First-principles data

| formula | system | theory | remark | result |
|---|---|---|---|---|
| OH-terminated α-cristobalite SiO₂(101) with 4.9 OH nm⁻² as single silanols | reaction O-SiH(NMe2)2* + glycol → O-SiH(NMe2)(OCH2CH2OH)* + HNMe2 (co-reactant's ligand exchange; following O-H* + SiH(NMe2)3 → O-SiH(NMe2)2* + HNMe2; the grafted Si is bonded to one O of the surface), 1.63 nm² supercell | HSE06-D3(BJ)//r²SCAN+rVV10 with a ωB97M-V cluster correction | not checked against measurements | reactant Ead (negative for exothermic adsorption) -0.98 eV; energy of reaction ΔEr (reactants and products both separated) -0.56 eV; reaction energy from isolated reactants to adsorbed products (before desorption) -1.31 eV; gaseous product desorption energy 0.75 eV |
| Si(111) terminated with one H per outermost Si atom | etch step (*Si)2SiBr2 + Br2(g) → (*Si)SiBr3 + *SiBr (Br2 breaking the Si-Si back bond; once the site has reacted with 1 HBr), 1.15 nm² surface cell | r²SCAN+rVV10 | not checked against measurements | binding energy of the reactant on the surface before reaction (negative if bound) -0.41 eV |
| hydroxylated α-phase Al₂O₃(0001) at 15.3 bridging OH per nm² | reaction O-Zr(NEtMe)3* + H2O → O-Zr(NEtMe)2(OH)* + HNEtMe (co-reactant's ligand exchange; following O-H* + Zr(NEtMe)4 → O-Zr(NEtMe)3* + HNEtMe; the grafted Zr is bonded to one O and two OH of the surface), 1.37 nm² supercell | rev-vdW-DF2//r²SCAN+rVV10 | not checked against measurements | reactant Ead (negative for exothermic adsorption) -0.62 eV; energy of reaction ΔEr (reactants and products both separated) -0.63 eV; energy of reaction ΔEr at the most favourable site studied (reactants and products both separated) -0.73 eV; reaction energy from isolated reactants to adsorbed products (before desorption) -0.65 eV; gaseous product desorption energy 0.02 eV |
| (2×1) Ge(100) with one hydrogen atom chemisorbed on each atom of the surface dimers | etch step (*Ge)2Ge(OH)2 + H2O(g) → (*Ge)Ge(OH)3 + *GeH (H2O breaking the Ge-Ge back bond; once the site has reacted with 1 H2O), 1.28 nm² surface cell | RPBE//r²SCAN+rVV10 | not checked against measurements | initial-state adsorption energy Ead (negative for binding) -0.22 eV; ΔE (separated reactants → product) 0.68 eV |
| bare rutile TiO₂(110) | reaction H2 → H* + H* (dissociative adsorption), 1.15 nm² surface cell | HSE06-D3(BJ)//r²SCAN+rVV10 | not checked against measurements; sensitive to the slab's thickness | pre-reaction adsorption energy, negative when bound -0.21 eV |
| Si₀.₅Ge₀.₅(100)-(2×1) surface, each dimer atom capped by one Cl | etch step (*Ge)(*Si)GeCl2 + Cl(g) → (*Ge)GeCl3 + *Si• (Cl• breaking the Ge-Si back bond, from the Ge side; once the site has reacted with 1 Cl2), at a site where one Ge atom starts bonded to Cl at 2.18, Cl at 2.27, Si at 2.44, Ge at 2.53 Å, 1.22 nm² cell | HSE06-D3(BJ)//r²SCAN+rVV10 with a CCSD(T) cluster correction | not checked against measurements; includes the strain of a crowded layer; one random arrangement of the alloy; without the halogen atom's spin-orbit coupling | binding energy of the reactant on the surface before reaction (negative if bound) -0.12 eV |
| TiN(111), with a full layer of NH in the places of the next N | reaction N-H* + AlMe3 → N-AlMe2* + CH4 (first ligand exchange), 0.93 nm² cell | rev-vdW-DF2//r²SCAN+rVV10 | not checked against measurements | pre-reaction adsorption energy, negative when bound -0.80 eV; E_rxn (separated products vs. separated reactants) -1.78 eV; reaction energy from separated reactants to adsorbed products, before desorption -1.94 eV; product desorption energy 0.16 eV |
| amorphous Si3N4 with 4.3 NH2 and 4.3 NH per nm² | etch step (*N)2(*NH)SiF + HF(g) → (*N)(*NH)SiF2 + *NH (HF breaking the Si-N back bond (to *N)), at the Si that starts bonded to F at 1.61, N at 1.70, N at 1.78 and N at 1.82 Å, whose 1.78 Å bond breaks, 1.16 nm² cell | r²SCAN+rVV10 | not checked against measurements; a proton is already shared or passed in the adsorbed state; one patch of a glass that a learned potential made; one site of one small amorphous model; the surface is metastable, as it has a lower form | initial-state adsorption energy Ead (negative for binding) -0.78 eV |
| a-InGaZnO₄ slab with a surface OH concentration of 6.9 per nm² | reaction O-H* + SnBr4 → O-SnBr3* + HBr (first ligand exchange), 1.16 nm² supercell | HSE06-D3(BJ)//r²SCAN+rVV10 | not checked against measurements; one patch of a glass that a learned potential made | reactant Ead (negative for exothermic adsorption) -1.89 eV; energy of reaction ΔEr at the most favourable site studied (reactants and products both separated) -0.59 eV |
| LaF3(0001) | ligand transfer F* + HBr → Br* + HF, which hands Br to a top La atom (originally bonded to 9 F), 1.33 nm² cell | ωB97M-V//r²SCAN+rVV10 | not checked against measurements | binding energy of the reactant on the surface before reaction (negative if bound) -0.43 eV; reaction energy at infinite separation of both reactants and products -0.30 eV; reaction energy from the separated reactants to the adsorbed products, before desorption -0.80 eV; E_des of the gaseous product 0.50 eV |
| clean monoclinic ZrO₂(1̄11) | reaction InMe3 → InMe2* + Me* (dissociative adsorption), 1.33 nm² supercell | rev-vdW-DF2//r²SCAN+rVV10 | not checked against measurements | reactant Ead (negative for exothermic adsorption) -1.18 eV; product energy relative to the isolated reactants -1.00 eV; E_product − E_separated reactants at the lowest-energy site found -1.04 eV |